{"compound": "Al1 As1 In2 N2", "space_group": "P3m1, trigonal", "method": "GAM", "E_form [eV atom⁻¹]": 0.29}
{"compound": "La2NiAl4Si2", "space_group": "I4/mmm", "method": "MACE-MPA-0 (machine-learned potential)", "E_form [eV atom⁻¹]": -0.60}
{"compound": "ZnSc2Zr", "space_group": "P4/mmm", "method": "DFT-PBEsol", "E_form [eV atom⁻¹]": -0.20}
{"compound": "V2RhPt", "space_group": "P4/mmm", "method": "DFT-PBEsol", "E_form [eV atom⁻¹]": -0.48}
{"compound": "B4 Fe2 V1", "space_group": "Immm, orthorhombic", "method": "DFT-PBEsol", "E_form [eV atom⁻¹]": -0.62}
{"compound": "S3 Se5 Sn3 W1", "space_group": "Pm, monoclinic", "method": "PET-OMat-S (machine-learned potential)", "remark": "doubtful: it includes the strain energy of another functional's geometry", "E_form [eV atom⁻¹]": -0.32}
{"compound": "InGa2Al3As6", "space_group": "P3m1", "method": "AM05", "E_form [eV atom⁻¹]": -0.35}
{"compound": "Ge3 Ni1 Pd1 Ru2 Si1", "space_group": "Cm, monoclinic", "method": "N12", "remark": "doubtful: it includes the strain energy of another functional's geometry", "E_form [eV atom⁻¹]": -0.50}
{"compound": "N1 W3", "space_group": "P6₃22, hexagonal", "method": "WC", "remark": "doubtful: it includes the strain energy of another functional's geometry", "E_form [eV atom⁻¹]": -0.22}
{"compound": "Ca2MgAu2", "space_group": "Immm", "method": "BEEF-vdW", "E_form [eV atom⁻¹]": -0.67}
{"compound": "Cr5 Se4", "space_group": "I4/m, tetragonal", "method": "MACE-MPA-0 (machine-learned potential)", "E_form [eV atom⁻¹]": -0.21}
{"compound": "Cs1 Fr1 H2 Pt1", "space_group": "P4/nmm, tetragonal", "method": "DFT-HSE06", "E_form [eV atom⁻¹]": -0.33}
{"compound": "C₂H₈BrN", "space_group": "C2/m, monoclinic", "method": "PET-MAD-S 1.6+D3(BJ) (machine-learned potential)", "E_form [eV atom⁻¹]": -0.33}
{"compound": "H1 Ni1 S2", "space_group": "Pmn2₁, orthorhombic", "method": "BEEF-vdW", "remark": "doubtful: it includes the strain energy of another functional's geometry", "E_form [eV atom⁻¹]": -0.22}
{"compound": "Be1 Hg2 Se5 Zn2", "space_group": "R3m, rhombohedral", "method": "r²SCAN+rVV10", "E_form [eV atom⁻¹]": -0.54}
{"compound": "Ag2 C2 N2 Se1 Te1", "space_group": "P3m1, trigonal", "method": "DFT-r2SCAN", "E_form [eV atom⁻¹]": 0.33}
{"compound": "Ge1 Mn3", "space_group": "I4/mmm, tetragonal", "method": "DFT-HSE06", "remark": "doubtful: it includes the strain energy of another functional's geometry", "E_form [eV atom⁻¹]": 0.31}
{"compound": "Fe3 Ni4 Ta2", "space_group": "C2/m, monoclinic", "method": "DFT-r2SCAN", "remark": "doubtful: it includes the strain energy of another functional's geometry", "E_form [eV atom⁻¹]": -0.08}
{"compound": "Al2 Cd1 O4", "space_group": "P-42m, tetragonal", "experiment": "Al2 Cd1 O4 (cubic): formation enthalpy -1916.9 kJ/mol (298 K)", "method": "DFT-PBEsol", "E_form [eV atom⁻¹]": -2.40}
{"compound": "Al2 Cu2 Nb2 Ni1 Pt1", "space_group": "P-4m2, tetragonal", "method": "vdW-DF", "E_form [eV atom⁻¹]": -0.35}
{"compound": "Cd3 S1 Se3 Zn1", "space_group": "P3m1, trigonal", "method": "WC", "E_form [eV atom⁻¹]": -0.57}
{"compound": "Be3 Hg2 Se6 Sn1", "space_group": "C2, monoclinic", "method": "DFT-HSE06", "remark": "doubtful: it includes the strain energy of another functional's geometry", "E_form [eV atom⁻¹]": -0.41}
{"compound": "Sc2InTe", "space_group": "P63/mmc", "method": "DFT (LDA)", "E_form [eV atom⁻¹]": -0.77}
{"compound": "Au1 In3 Nd1", "space_group": "I4mm, tetragonal", "method": "DFT-r2SCAN", "remark": "doubtful: it includes the strain energy of another functional's geometry", "E_form [eV atom⁻¹]": -0.58}